DFT results

[r²SCAN+rVV10] slab model of the orthorhombic Pca21 Hf0.5Zr0.5O2 (010) surface (free-standing, 2 cation layers), polar c axis, layer-by-layer Hf/Zr ordering, no adsorbates (remark: not checked against measurements; the film left that phase as it relaxed, and what it became depends on the search): mean bond length of O bound to 2 cations (at the surface) = 1.96 Å, mean Bader charge of O bound to 2 cations (at the surface) = -1.20 e, mean bond length of O bound to 4 cations (at the surface) = 2.19 Å, mean Bader charge of O bound to 4 cations (at the surface) = -1.36 e